Computed values

Crystal  Space group  Case  Method  Substitution energy [eV]
Sn4Ge5Si7  Cm  Pb on the Si site (site 1 of 7), 1 of 14 replaced  r2SCAN+rVV10  0.86
CaPt3PdB  P6/mmm  Au on the Pd site, 1 of 6 replaced  r2SCAN  -0.22